formula  case  method  remark  result
hcp Ru (101̄2)[12̄10] symmetrical tilt grain boundary containing C  interstitial segregant, 2.92 atoms/nm² of boundary  r2SCAN + Landauer transport  this method missed its lab check on pure metals' clean boundaries; may not be converged  segregation-induced change in GB specific resistance 0.001 fΩ m²; area-specific resistance 0.545 fΩ m²; average reflection probability R 48.6 %; Landauer conductance divided by cross-sectional area 0.8926 ×10¹⁵ S/m²
O_i at the bcc Mo Σ33 (2̄ 1̄3 5)/(3̄ 3̄ 2) asymmetric boundary (33.6°)  stability rank 18 (of 90 sites, from the most stable down) by ML interatomic potential, 0.72 solute atoms per nm² of area  LAK + Landauer transport  the same calculation in r2SCAN missed its lab check on pure metals' clean boundaries  segregation-induced change in GB specific resistance 0.052 fΩ m²; area-specific resistance 0.938 fΩ m²; mean electron reflectivity seen from the (2̄ 1̄3 5) grain 52.6 %; mean electron reflectivity seen from the (3̄ 3̄ 2) grain 52.1 %; Landauer conductance divided by cross-sectional area 0.5584 ×10¹⁵ S/m²
S solute at the Cu Σ5(310)[001] STGB (fcc)  taking the place of copper atoms, 2.47 solute atoms per square nanometre  LAK + Landauer transport  the same calculation in r2SCAN missed its lab check on pure metals' clean boundaries  segregation-induced change in GB specific resistance 0.317 fΩ m²; area-specific resistance 0.474 fΩ m²; average reflection probability R 35.1 %; Landauer conductance divided by cross-sectional area 0.7409 ×10¹⁵ S/m²